{"formula": "CuScSnS3", "sg": "Cmc21", "xc": "r2SCAN+rVV10", "shear elastic modulus [GPa]": 35, "Young's modulus [GPa]": 84}
{"formula": "Sc-Zn-Al compound Sc3Zn2Al", "sg": "Cmmm, no. 65", "xc": "r²SCAN", "shear elastic modulus [GPa]": 46, "Young's modulus [GPa]": 116}
{"formula": "Sr3Ga2P4 (strontium gallium phosphide)", "sg": "C2/c, no. 15", "xc": "r2SCAN+rVV10", "shear elastic modulus [GPa]": 33, "Young's modulus [GPa]": 82}
{"formula": "Ca2NdNbO6 (calcium neodymium niobium oxide)", "sg": "P21/c, no. 14", "xc": "r²SCAN", "shear elastic modulus [GPa]": 68, "Young's modulus [GPa]": 175}
{"formula": "ScNbP (scandium niobium phosphide)", "sg": "Pnma, no. 62", "xc": "r²SCAN", "shear elastic modulus [GPa]": 96, "Young's modulus [GPa]": 237}
{"formula": "Mg-Cd-In compound Mg6CdIn", "sg": "P-6m2, no. 187", "xc": "r²SCAN", "shear elastic modulus [GPa]": 20, "Young's modulus [GPa]": 51}
{"formula": "Pt3Si2 (platinum silicide)", "sg": "Cmcm, no. 63", "xc": "GGA-PBEsol", "shear elastic modulus [GPa]": 66, "Young's modulus [GPa]": 180}
{"formula": "CuInSiS4", "sg": "I-4, no. 82", "xc": "r²SCAN", "shear elastic modulus [GPa]": 24, "Young's modulus [GPa]": 61}
{"formula": "SrFe2O6 (strontium iron oxide)", "sg": "P-31m, no. 162", "xc": "r²SCAN", "shear elastic modulus [GPa]": 52, "Young's modulus [GPa]": 135}
{"formula": "SrCaNi", "sg": "P21/m", "xc": "r2SCAN+rVV10", "shear elastic modulus [GPa]": 9, "Young's modulus [GPa]": 24}
{"formula": "beta-barium hexafluorozirconate", "xc": "r²SCAN", "shear elastic modulus [GPa]": 27, "Young's modulus [GPa]": 71}
{"formula": "La-Zn-Ga compound La2Zn3Ga5", "sg": "P-4m2, no. 115", "xc": "r²SCAN", "shear elastic modulus [GPa]": 47, "Young's modulus [GPa]": 118}
{"formula": "Ti7SiO16", "sg": "Pc", "xc": "r²SCAN", "shear elastic modulus [GPa]": 99, "Young's modulus [GPa]": 260}
{"formula": "Ti4TaN4 (titanium tantalum nitride)", "sg": "I4/m, no. 87", "xc": "r2SCAN+rVV10", "shear elastic modulus [GPa]": 164, "Young's modulus [GPa]": 410}
{"formula": "RbNi2S2 (rubidium nickel sulfide)", "sg": "I4/mmm, no. 139", "xc": "r²SCAN", "shear elastic modulus [GPa]": 32, "Young's modulus [GPa]": 78}
{"formula": "Mg-Zr-Ir compound MgZr2Ir2", "sg": "I4/mmm, no. 139", "xc": "r²SCAN", "shear elastic modulus [GPa]": 51, "Young's modulus [GPa]": 136}
{"formula": "Rb3Cu8Se6 (rubidium copper selenide)", "sg": "C2/m, no. 12", "xc": "r2SCAN+rVV10", "shear elastic modulus [GPa]": 20, "Young's modulus [GPa]": 52}
{"formula": "La2Al2Ge (lanthanum aluminum germanide)", "sg": "Cmcm, no. 63", "xc": "r2SCAN+rVV10", "shear elastic modulus [GPa]": 47, "Young's modulus [GPa]": 114}
{"formula": "Ta-Mo compound Ta2Mo", "sg": "I4/mmm, no. 139", "xc": "r²SCAN", "shear elastic modulus [GPa]": 58, "Young's modulus [GPa]": 159}
{"formula": "ordered InSb0.75As0.25", "sg": "P-43m, no. 215", "xc": "r2SCAN+rVV10", "shear elastic modulus [GPa]": 23, "Young's modulus [GPa]": 60}
{"formula": "Sr7HfN6 (strontium hafnium nitride)", "sg": "Pbcn, no. 60", "xc": "r²SCAN", "shear elastic modulus [GPa]": 30, "Young's modulus [GPa]": 76}
{"formula": "Sc-Ni-Al compound ScNiAl", "sg": "P-62m, no. 189", "xc": "r²SCAN", "shear elastic modulus [GPa]": 32, "Young's modulus [GPa]": 87}
{"formula": "ScV2O4 (scandium vanadium oxide)", "sg": "I41/amd, no. 141", "xc": "r²SCAN", "shear elastic modulus [GPa]": 48, "Young's modulus [GPa]": 133}
{"formula": "PdB12S11O54", "sg": "P1", "xc": "r2SCAN+rVV10", "shear elastic modulus [GPa]": 37, "Young's modulus [GPa]": 84}
{"formula": "NaV2O4 (sodium vanadium oxide)", "sg": "C2/c, no. 15", "xc": "r²SCAN", "shear elastic modulus [GPa]": 39, "Young's modulus [GPa]": 101}
{"formula": "orthorhombic platinum dibismuthide", "xc": "r²SCAN", "shear elastic modulus [GPa]": 36, "Young's modulus [GPa]": 96}
{"formula": "scandium(III) sulfide", "sg": "Fddd, no. 70", "xc": "r²SCAN", "shear elastic modulus [GPa]": 42, "Young's modulus [GPa]": 102}
{"formula": "Cs4MgCl6 (cesium magnesium chloride)", "sg": "R-3c, no. 167", "xc": "r2SCAN+rVV10", "shear elastic modulus [GPa]": 10, "Young's modulus [GPa]": 25}
{"formula": "VSb3C8N8H20F24", "sg": "P1, no. 1", "xc": "r2SCAN+rVV10", "shear elastic modulus [GPa]": 10, "Young's modulus [GPa]": 25}
{"formula": "SrCa2O3 (strontium calcium oxide)", "sg": "Immm, no. 71", "xc": "r²SCAN", "shear elastic modulus [GPa]": 72, "Young's modulus [GPa]": 176}
{"formula": "Mn13Ge2 (manganese germanide)", "sg": "P-3m1, no. 164", "xc": "r²SCAN", "shear elastic modulus [GPa]": 29, "Young's modulus [GPa]": 79}
{"formula": "NaNd(SO4)2", "sg": "P-1, no. 2", "xc": "r²SCAN", "shear elastic modulus [GPa]": 31, "Young's modulus [GPa]": 81}